First-principles data

Q: What does DD-r²SCAN give for substitutional Re in germanium-I (N↑ − N↓ equivalent to 1 μB at q = 0 and 0 μB at q = -1) (remark: such barriers missed their lab check, and real ones can be far lower)?
A: The classical capture barrier from the configuration-coordinate curves (electron capture at charge 0) is 1.56 eV, the Marcus capture barrier (electron capture at charge 0) is 1.84 eV and the Marcus capture barrier (hole capture at charge -1) is 0.00 eV.

Q: What does transition-state theory on optB88-vdW//r²SCAN+rVV10 give for hydridodimethylaluminium adsorbed on amorphous Si3N4 with 4.3 NH2 and 4.3 NH per nm² (1.16 nm² cell, gas at 10 Pa) (remark: not checked against measurements; one patch of a glass that a learned potential made; the slab has a lower form)?
A: The log10 of the equilibrium fractional coverage by the intact molecule, ignoring reactions (250 °C) is 0.0.

Q: What does rev-vdW-DF2 give for H atom transfer from adsorbed SiH2I2 to the Si-terminated NbSi2(10-12) surface, leaving SiHI2* (remark: this method missed its lab check; an adsorbate has partly split; it probably has a faster way to split; no saddle, as the path falls straight to the products; further bonds break past the saddle)?
A: The energy of the proposed path's top above the adsorbed reactant is 0.22 eV.

Task: estimate the r²SCAN+rVV10 result for InCl3 adsorbed on bare Ru(0001) (coverage 0.99 per nm², reacted: split into InCl (on Ru) and 2 × Cl (on Ru), 2 In-Cl bonds opened).
Answer: nonlocal dispersion term of the adsorption energy -0.67 eV